- α-cristobalite SiO2(101) with 4.9 single silanols per nm², band of the Si-O stretch of OH bonded to Si (mixed with the motion of the slab's own bonds; 3 modes per cell) at the reacting site after the step Hf-O-H* + ZnEt2 → Hf-O-ZnEt* + C2H6 (earlier: HfCl4 binds at O-H and loses Cl as HCl, then H2O replaces the grafted group's Cl with OH, releasing HCl (three times)), 1.6 nm² cell: r2SCAN+rVV10 (remark: such values missed their lab check in r2SCAN+rVV10; the product may have lower forms) position of the band's lowest-lying mode in the harmonic approximation 932 cm⁻¹, upper end of the band's harmonic frequency range 974 cm⁻¹, harmonic frequency ω seen with the IR field perpendicular to the surface plane 952 cm⁻¹, harmonic IR band position for light polarized parallel to the surface 944 cm⁻¹
- GaN(10-10), with one F on each top Ga and one H on each top N, band of the antisymmetric Ga-N stretch of NH bonded to three Ga (11 modes per cell), in-plane cell area of 1.0 nm²: r2SCAN+rVV10 (remark: less sure, as it couples to atoms that were held) position of the band's lowest-lying mode in the harmonic approximation 564 cm⁻¹, upper end of the band's harmonic frequency range 620 cm⁻¹
- clean Al(111), band of the skeletal bend at C bonded to three C and Ru (the lower in wavenumber of 2 such; 2 modes per cell) at the reacting site after the step Ru(dmbd)(CO)3 → Ru(dmbd)(CO)2* + CO* (dmbd = 2,3-dimethylbutadiene), in-plane cell area of 1.1 nm²: r2SCAN+rVV10 (remark: such values missed their lab check in r2SCAN+rVV10; the product may have lower forms) position of the band's lowest-lying mode in the harmonic approximation 411 cm⁻¹, upper end of the band's harmonic frequency range 439 cm⁻¹
- clean monoclinic HfO$_2$(-111) surface, band of the symmetric C-H stretch of CH3 bonded to N (the higher in wavenumber of 2 such; 2 modes per cell) at the reacting site after the step SiMe2(NMe2)2 → SiMe2(NMe2)* + NMe2*, in-plane cell area of 1.3 nm²: r2SCAN+rVV10 (remark: such values missed their lab check in r2SCAN+rVV10; the product may have lower forms) position of the band's lowest-lying mode in the harmonic approximation 2979 cm⁻¹, upper end of the band's harmonic frequency range 2990 cm⁻¹
- clean Ru(0001), band of the antisymmetric deformation of CH3 bonded to In (4 modes per cell) at the reacting site after the step InMe3 → InMe2* + Me*, in-plane cell area of 1.0 nm²: r2SCAN+rVV10 (remark: such values missed their lab check in r2SCAN+rVV10; the product may have lower forms) position of the band's lowest-lying mode in the harmonic approximation 1420 cm⁻¹, upper end of the band's harmonic frequency range 1436 cm⁻¹
- hydroxylated α-Al$_2$O$_3$(0001) with a bridging OH density of 15.3 nm⁻², band of the bend of OH bonded to two Al (mixed with the bend of OH bonded to two Al and Mo; the 2nd highest in wavenumber of 3 such; 5 modes per cell) at the reacting site after the step O-H* + O-MoF5* → (O)2MoF4* + HF (earlier: MoF6 binds at O-H and loses F as HF), in-plane cell area of 1.4 nm²: r2SCAN+rVV10 (remark: such values missed their lab check in r2SCAN+rVV10; the product may have lower forms) position of the band's lowest-lying mode in the harmonic approximation 864 cm⁻¹, upper end of the band's harmonic frequency range 962 cm⁻¹, harmonic frequency ω seen with the IR field perpendicular to the surface plane 919 cm⁻¹, harmonic IR band position for light polarized parallel to the surface 930 cm⁻¹
- TiN(111) surface with a complete O layer in place of the next N layer and H on a third of the O atoms, band of the antisymmetric C-H stretch of CH3 bonded to Si (6 modes per cell) at the reacting site after the step O-H* + SiMe3(NMe2) → O-SiMe3* + HNMe2, in-plane cell area of 0.9 nm²: r2SCAN+rVV10 (remark: such values missed their lab check in r2SCAN+rVV10; an idealized termination; the product may have lower forms) position of the band's lowest-lying mode in the harmonic approximation 3095 cm⁻¹, upper end of the band's harmonic frequency range 3120 cm⁻¹
- a-InGaZnO$_4$ terminated by OH at an areal density of 6.9 nm⁻², band of the rock of CH3 bonded to C (mixed with the C-C stretch of CH3 bonded to C; the 3rd highest in wavenumber of 3 such; 2 modes per cell) at the reacting site after the step O-AlMe(OiPr)* + H2O → O-Al(OH)(OiPr)* + CH4 (earlier: AlMe2(OiPr) monomer binds at O-H and loses Me as CH4), in-plane cell area of 1.2 nm²: r2SCAN+rVV10 (remark: such values missed their lab check in r2SCAN+rVV10; one small patch, and a learned potential made the glass; the product may have lower forms) position of the band's lowest-lying mode in the harmonic approximation 931 cm⁻¹, upper end of the band's harmonic frequency range 944 cm⁻¹